Computed values

[PBEsol+SOC] Ti2Sn (P6_3/mmc), under 4 GPa pressure (remark: doubtful: the average over energy may be far from the value at the Fermi level itself, and can even change the other way): N(E) within ~0.2 eV of EF = 0.599 states/eV per atom
[MVS] Pd3Ag (Pm-3m), -2.25% biaxial strain in the (001) plane: N(E) within ~0.2 eV of EF = 0.999 states/eV per atom
[r2SCAN] RhGeO4 (Cmmm), +1% uniaxial strain along [010]: N(E) within ~0.2 eV of EF = 0.492 states/eV per atom, total energy per atom referenced to zero strain = 1.710 meV/atom, uniaxial stress (+ tensile, − compressive) = 5.242 GPa
[WC] tetragonal diplatinum silicide: N(E) within ~0.2 eV of EF = 0.252 states/eV per atom, Fermi velocity averaged over the Fermi surface = 10.41 10⁵ m/s
[MS0] HfPtAl (P6_3/mmc), at the lattice parameters of TiPtAl: N(E) within ~0.2 eV of EF = 0.456 states/eV per atom
[PBEsol] AuPbAs (P3m1), at the lattice parameters of AuSnAs: N(E) within ~0.2 eV of EF = 0.459 states/eV per atom, Fermi velocity averaged over the Fermi surface = 9.898 10⁵ m/s
[HSE06] MgZr2C (R3m): N(E) within ~0.2 eV of EF = 0.509 states/eV per atom, Fermi velocity averaged over the Fermi surface = 3.705 10⁵ m/s
[LDA] LiRuIn2 (Fm-3m): N(E) within ~0.2 eV of EF = 0.495 states/eV per atom, Fermi velocity averaged over the Fermi surface = 6.457 10⁵ m/s
[AM05] W2Cr3Fe (Amm2), at the lattice parameters of W2Cr3Mo: N(E) within ~0.2 eV of EF = 1.009 states/eV per atom, spin polarization P close to the Fermi level = 36.32 %, maximum local spin moment = 1.899 μB
[SG4] SrCu2SiAs (I4mm): N(E) within ~0.2 eV of EF = 0.237 states/eV per atom
[r2SCAN] BaCu2P4 (I4/mmm): N(E) within ~0.2 eV of EF = 0.318 states/eV per atom
[PBEsol] Zn5SSe3Te (R3m): N(E) within ~0.2 eV of EF = 0.183 states/eV per atom